As1 B2 Ga2 P3 (Pm, no. 6); SevenNet-l3i5 (machine-learned potential); ΘD (elastic) 466.4 K
La1 Pt1 Si2 (R3̄m, no. 166); DFT-HSE06 (remark: doubtful: it includes the strain energy of another functional's geometry); ΔEf -1.1 eV/atom
Ni3 Rh1 (I4/mmm, no. 139); PET-OMat-S (machine-learned potential); Voigt–Reuss–Hill shear modulus 91.08 GPa; E_Hill 237.2 GPa; stiffness matrix element C11 270.3 GPa; stiffness matrix element C12 164.6 GPa; stiffness matrix element C13 162.6 GPa; stiffness matrix element C33 278.1 GPa
Au3 F2 H4 Na3 (Cm, no. 8); DFT-r2SCAN (remark: without LO-TO splitting); highest-frequency Γ mode without LO–TO splitting 2294 cm⁻¹